We ran r2SCAN+rVV10 on face-centered cubic Al(100) on a hexagonal Tm(10-11) substrate, lattice match 3 and found that its work of separation is 2.64 J m⁻², its shortest nearest-neighbour distance across the interface is 2.82 Å and its contact potential Vc is 0.971 eV.

When C2/m Zn2V2O7(021) on F-43m GaP(110) is calculated with r2SCAN+rVV10 with HSE06 band edges, the ΔEv (film relative to the substrate) is -1.76 eV and the ΔEc (film relative to the substrate) is -0.525 eV.

When the MgBr2/HfNCl vdW heterojunction is calculated with r2SCAN+rVV10 with HSE06 band edges, the ΔEc (top layer relative to the bottom layer) is 1.96 eV.

We ran r2SCAN+rVV10 on monoclinic Nb6C5(021) on a cubic TaN(100) substrate and found that its work of separation is 2.70 J m⁻², its shortest nearest-neighbour distance across the interface is 2.12 Å and its contact potential Vc is 0.263 eV.

We ran r2SCAN+rVV10 on the HfS2/PtSTe vdW heterojunction (remark: unreliable, as it has next to no gap) and found that its interlayer binding energy is 14.6 meV/Å^2, its vertical distance between the layers is 3.56 Å and its interface dipole is 0.208 eV.

When MgCu2-type NdPt2(111) on a hexagonal WC(10-10) substrate is calculated with r2SCAN+rVV10, the work of separation is 3.57 J m⁻², the shortest nearest-neighbour distance across the interface is 2.04 Å and the contact potential Vc is -1.86 eV.

We ran r2SCAN+rVV10 on Fm-3m Co(110) on P63/m Nb3S4(10-10) and found that its work of separation is 2.22 J m⁻², its shortest nearest-neighbour distance across the interface is 2.15 Å and its contact potential Vc is -0.373 eV.

When the hexagonal K3Sb(0001)/hexagonal MoSe2(0001) heterojunction is calculated with r2SCAN+rVV10 with HSE06 band edges, the ΔEv (film relative to the substrate) is 1.00 eV and the ΔEc (film relative to the substrate) is 0.471 eV.

We ran HSE06 + SOC on Zn0.375Cd0.625Se/Zn0.25Cd0.625Mg0.125S on Zn0.625Cd0.375Se(001) and found that its ΔEc (second layer relative to the first layer) is 0.169 eV, its ΔEv (first layer relative to the second layer) is 0.680 eV, its calculated energy gap of the first layer is 1.60 eV and its calculated energy gap of the second layer is 2.45 eV.

When Pnma Tl2BeF4(100) on P63/mmc MoSe2(0001) is calculated with r2SCAN+rVV10, the work of separation is 0.197 J m⁻², the shortest nearest-neighbour distance across the interface is 3.39 Å and the interface dipole is 0.0138 eV.

When zinc blende Ge0.5Si0.5 is calculated with evGW0, the calculated VBM–CBM gap is 1.3 eV. In the lab, Ge0.5Si0.5 (alloy, amorphous) shows an optical gap of 1.43 eV (film, hydrogenated a-Si,Ge:H, about 50 at.% Ge, magnetron sputtered, Tauc plot).

When Ga6NbZr (P4/mmm) is calculated with r²SCAN, the bulk modulus B0 is 122 GPa.

We ran r2SCAN+rVV10 on tetragonal Ba2ZnN2(001) on an orthorhombic PtGeSe(010) substrate and found that its work of separation is 0.882 J m⁻², its shortest nearest-neighbour distance across the interface is 3.31 Å and its interface dipole is -3.64 eV.

When cubic TiN(100) on a rhombohedral Sr3P2O8(01-12) substrate is calculated with r2SCAN+rVV10 (remark: this method failed a lab check: work of separation), the work of separation is 0.780 J m⁻².

We ran a dielectric-dependent hybrid + SOC on the K0.5Ag0.5TaO3/PbTiO3 interface on SrTiO3(001) (remark: this method failed a lab check: barrier for electrons) and found that its ΔEc (second layer relative to the first layer) is -0.261 eV.

When cubic CsBr(110) covered by trigonal Ti3O(10-11), lattice match 2 is calculated with r2SCAN+rVV10 with HSE06 band edges (remark: this method failed a lab check: a barrier's change between two metals on one substrate), the φBn is 0.794 eV and the φBp is 4.77 eV.